1. CaRhN (space group P42/mmc), Ir substituting for Rh, 1 in 8: mBEEF D(E) averaged from about 0.4 eV below to about 0.4 eV above E_F 0.378 states/eV per atom
2. Y2PoTe (space group P4/mmm): r²SCAN+SOC D(E) averaged from about 0.4 eV below to about 0.4 eV above E_F 0.585 states/eV per atom, ΔH_mix relative to YPo (Fm-3m) and YTe (Fm-3m) 10.14 meV atom⁻¹
3. YPdBC (space group P4/nmm), neutral B vacancy, 32-atom cell: EV93 D(E) averaged from about 0.4 eV below to about 0.4 eV above E_F 0.203 states/eV per atom
4. rhombohedral AlPdSr2 (space group R3m, No. 160), neutral antisite Al on the Pd sublattice, 28-atom host supercell: SOGGA11 (remark: doubtful) D(E) averaged from about 0.4 eV below to about 0.4 eV above E_F 0.845 states/eV per atom
5. Ca3N (space group P63/mcm), neutral N vacancy, 24-atom cell: DFT (r2SCAN) D(E) averaged from about 0.4 eV below to about 0.4 eV above E_F 0.598 states/eV per atom
6. trigonal Hf4Se8Te2Zr (space group P3m1, No. 156), neutral antisite Te on the Se sublattice (site 3 of 8), 45-atom host supercell: v2-sregTM D(E) averaged from about 0.4 eV below to about 0.4 eV above E_F 0.193 states/eV per atom
7. monoclinic HgMgSn2Te4 (space group P2/m, No. 10): hybrid DFT (HSE06) D(E) averaged from about 0.4 eV below to about 0.4 eV above E_F 0.234 states/eV per atom
8. orthorhombic CaLa3Te4 (space group Cmmm, No. 65), neutral missing Ca atom, 32-atom host supercell: r²SCAN+SOC D(E) averaged from about 0.4 eV below to about 0.4 eV above E_F 0.556 states/eV per atom
9. tetragonal InPt9Sn2 (space group P4/mmm, No. 123), neutral missing Pt atom (site 3 of 4), 24-atom host supercell: DFT (PBEsol) D(E) averaged from about 0.4 eV below to about 0.4 eV above E_F 0.494 states/eV per atom
10. rhombohedral BaNiPdZn (space group R3m, No. 160), Ca on the Ba site, substituted fraction x = 1/8: r²SCAN+SOC D(E) averaged from about 0.4 eV below to about 0.4 eV above E_F 0.528 states/eV per atom
11. Ti12Al3CdP2 (space group P-6): rMS-RPBEl D(E) averaged from about 0.4 eV below to about 0.4 eV above E_F 0.984 states/eV per atom, ΔH_mix relative to Ti6Cd2P (P-62m) and Ti6Al2P (P-62m) 3.703 meV atom⁻¹
12. tetragonal RuTaTiW (space group P4mm, No. 99), neutral missing W atom, 32-atom host supercell: r²SCAN+SOC D(E) averaged from about 0.4 eV below to about 0.4 eV above E_F 0.647 states/eV per atom